First-principles data

With HISS, we obtain for an interface-adjacent O vacancy for o-Hf0.5Zr0.5O2(100) on a-SiO2 (2.1 Å into the amorphous SiO2 from interface 2, at a site bonded to 2 Si) (remark: one site in one model; a metastable level in HSE06; the same calculation in HSE06 missed its lab check) a (+1/0) charge transition level above the VBM of orthorhombic Hf0.5Zr0.5O2 of 1.13 eV.